Computed values

orthorhombic SrZrF₆ (Cmme), substitutional aluminum on the zirconium site
functional: r2SCAN with HSE06 band edges
remark: further charges may be stable
emission linewidth at 300 K for electron capture by the 0 charge state: 0.99 eV